## an extra Rh atom in organosilicate glass (SiCOH) with CH2 as a quarter of its bridges, charge +2, mean over cells' lowest sites
r2SCAN meta-GGA results
remark: the glass is a bond-switching model
Bader charge on the Rh atom: 0.77 e
total magnetisation: 1 μB

## low-density amorphous SiO2 with a single Rh interstitial, charge state +1, averaged over cells
r2SCAN meta-GGA results
remark: the glass is a bond-switching model
Bader charge of Rh at the transition state of migration: 0.77 e
net spin moment at the migration saddle point: 2 μB
distance between Rh and the closest neighboring atom in the activated state of migration: 2.29 angstrom
strain energy of the amorphous host at the migration saddle point: 0.42 eV

## clean (111) surface of rhodium, surface Rh atom (bonded to 9 Rh, and to C and Cr of the adsorbate; level with the adsorbate-free surface's top heavy atom; one of 3 alike) beside reacted Cr(CO)6 (split into C4CrO4 (on Rh) and 2 × CO (on Rh)), adsorbed at a surface density of 1.01 × 10¹⁴ per cm²
r2SCAN on r2SCAN+rVV10 geometries results
remark: other products may be lower
Q_Bader of Rh (ground state): -0.07 e
Bader charge of Rh with the core hole (hole charge included): -0.18 e
difference between the highest and lowest initial-state Rh 3d5/2 shifts of like atoms: 0.22 eV

## titanium monosilicide [Pnma, #62], Rh diffusing interstitially, axes b < c < a
r2SCAN meta-GGA results
Q_Bader(Rh), lowest-energy state: -1.52 e
magnetic moment of the rhodium atom in the minimum-energy configuration: 0 μB
relaxation volume Ω_rel of the lowest-energy state: 22.6 Å³
shortest Rh-Si distance in the lowest-energy state: 2.33 angstrom
shortest Rh-Ti distance in the lowest-energy state: 2.34 angstrom

## Ru2Al3 [I4/mmm, #139], vacancy-mediated Rh diffusion, occupying the Ru lattice site, associated with a missing Ru atom
r2SCAN meta-GGA results
q_Bader(Rh) at the transition state: -2.74 e
magnetic moment of Rh at the transition state: 0 μB
transition-state relaxation volume: 3.4 Å³
shortest Rh-Al interatomic distance at the saddle point: 2.51 angstrom
shortest Rh-Ru interatomic distance at the saddle point: 3.02 angstrom

## tantalum disilicide [P6_222, #180], vacancy-mediated Rh diffusion, occupying the Si lattice site, associated with a missing Si atom
r2SCAN meta-GGA results
q_Bader(Rh) at the transition state: -1.04 e
magnetic moment of Rh at the transition state: 0 μB
transition-state relaxation volume: 5.4 Å³
shortest Rh-Si interatomic distance at the saddle point: 2.38 angstrom
shortest Rh-Ta interatomic distance at the saddle point: 2.66 angstrom

## iridium(IV) oxide [P4_2/mnm, #136], vacancy-mediated Rh diffusion, occupying the Ir lattice site, associated with a missing Ir atom
r2SCAN meta-GGA results
q_Bader(Rh) at the transition state: 1.51 e
magnetic moment of Rh at the transition state: 0 μB
transition-state relaxation volume: 1.2 Å³
shortest Rh-O interatomic distance at the saddle point: 1.95 angstrom

## excess Rh atom in non-crystalline TiO2, net charge +2, mean of per-cell minimum-energy sites
r2SCAN meta-GGA results
remark: a learned potential made the glass
Bader charge on the Rh atom: 1.13 e
total magnetisation: 1 μB